Q: What does HSE06 (partly with r2SCAN force constants) + T-matrix and Boltzmann transport give for In at the Ge position (In<sub>Ge</sub>) in tetragonal germanium(IV) oxide (charge -1, no free-carrier scattering, averaged over directions) (remark: the same calculation in r2SCAN missed its lab check on dopants that give free carriers; the defect's scattering is probably a little low)?
A: The concentration of defects at which the phonon thermal conductivity at room temperature falls by 10% is 3.5e+19 per cm³ and the concentration of defects at which the phonon thermal conductivity at room temperature falls by 50% is 6.5e+20 per cm³.

Task: estimate the DFT (r2SCAN) result for Ti at the Ni position (Ti<sub>Ni</sub>) in nickel monosilicide (NiSi) (space group Pnma, No. 62) (remark: not checked against measurements).
Answer: E<sub>f</sub> − E<sub>f</sub>,min for Ti sites, Ni-rich limit bounded by zero native defect formation energy 2.10 eV, E<sub>f</sub> − E<sub>f</sub>,min for Ti sites, Si-rich limit bounded by zero native defect formation energy 0.00 eV and E<sub>f</sub> − E<sub>f</sub>,min for Ti sites at mid-range chemical potentials 0.00 eV